* tungsten replacing molybdenum at a (112)[1-10] symmetrical tilt boundary in C11b MoSi$_{2}$, 1.22 solute atoms/nm²: r²SCAN (remark: not checked against measurements; the solute's site lies off the boundary plane) segregation energy at the most favourable site relative to the corresponding bulk MoSi$_{2}$ site, negative if bound -0.02 eV